Hf₂O [#136] | hybrid DFT (HSE06) | calculated band gap Eg: 0.00 eV
TiPdZn₂(110) [#216], thickness t = 4.3 Å | hybrid DFT (HSE06) | E_vac − EF: 4.31 eV
palladium monotelluride(112̄0) [#160], thickness t = 16.6 Å | DFT (r2SCAN) | mean nearest-neighbour distance: 2.671 Å | separation of the film's two opposite outermost atomic planes: 15.12 Å | shortest interatomic distance: 2.634 Å
ordered InP₀.₅Sb₀.₅(010) [#8], thickness t = 4.4 Å | DFT-PBEsol | surface formation energy: 0.42 J/m^2
Ni₂AuIn [#123], V_Ni (q = 0) center, 32-atom supercell, elemental reference states | DFT (r2SCAN) | formation energy: 0.30 eV
ordered Mg₀.₅Cd₀.₅S(010) [#26], thickness t = 7.0 Å | hybrid DFT (HSE06) | surface formation energy: 0.39 J/m^2
LaIr2B2N [I4/mmm], Rh substituting for Ir, 1 in 10 | r2SCAN+SOC | mean density of states in a window of roughly ±0.4 eV centred on EF: 0.186 states/eV per atom
Y₂CI₂ [#166], 2D slab, thickness of 2 layers | r2SCAN+D3(BJ) | hole effective mass (harmonic mean over directions): 0.387 m₀
Au₂ZnAt₄(101) [#121], thickness t = 5.7 Å | hybrid DFT (HSE06) | calculated minimum direct energy gap: 3.154 eV
FeRh₅Ga₄(110) [#123], thickness t = 6.3 Å | DFT-PBEsol | net magnetic moment μ: 0.41 μB/atom
CsC₂N₅ [#15], Ge_C center (3-fold site), Ge doping level: 12.5% | N12 | calculated maximum bandgap in the neighbourhood of the Fermi energy: 2.580 eV | calculated energy gap between occupied and unoccupied states: 2.580 eV
AgTeCl₅F [#107] | DFT-PBEsol | mean density of states in a window of roughly ±0.4 eV centred on EF: 0.152 states/eV per atom
Cu3SbSe4 [I-42m], Te substituting for Sb, 1 in 4 | DFT (r2SCAN) | substitutional energy: 1.10 eV
CrRh₂, film, in (010) orientation,, approximately 14 Å in thickness, {10-10}-oriented with respect to the parent hexagonal axes | HSEsol | calculated band gap Eg: 0.00 eV
Ba2AgCu [R3m] | HSE12 | mean density of states in a window of roughly ±0.4 eV centred on EF: 0.591 states/eV per atom
HfZr₃MoC₅ [#160], O_C center (site 3 of 5), 1 out of 15 | hybrid DFT (HSE06) | substitutional energy: -4.34 eV
CaMg3C6 [Pm] | hybrid DFT (HSE06) | volume per atom: 13.6 Å³ per atom
Ni₅Al [#189], Hg_Al center, 1 out of 6 | PBEsol+DMFT | largest long-lived d-shell local moment in the paramagnetic state: 0.218 μ_B | max. d-shell μ_inst: 1.020 μ_B
In₄Al₃P₆Sb [#1], Se_P center (site 1 of 6), 1 out of 12 | DFT (r2SCAN) (remark: doubtful) | substitutional energy: 0.60 eV
Ca₅Mg₄Y(110) [#123], thickness t = 5.5 Å | HSEsol (remark: doubtful) | mean density of states in a window of roughly ±0.2 eV centred on EF: 0.776 states/eV per atom
D019 Fe₃Ga [#194], Au_Ga center, 1 out of 6 | DFT (r2SCAN) | unit-cell edge length a: 5.200 Å | unit cell dimension c: 4.257 Å | doped-site bond distance d_avg, averaged over the 12 nearest neighbours: 2.681 Å | relative change in mean atomic volume: 2.210 %
Mg3CdSn2O8 [Imm2], neutral Cd-on-Mg antisite (6-fold site), 28-atom cell, from the pure elements | hybrid DFT (HSE06) | formation energy: 3.94 eV
SnGe₁₀Si [#8], V_Ge (q = 0) center (site 4 of 10), periodic cell with 36 atoms | LAK | calculated energy gap between occupied and unoccupied states: 0.000 eV
LaPd₄Ge₂(001) [#136], thickness t = 3.9 Å | DFT (r2SCAN) | E_vac − EF: 4.03 eV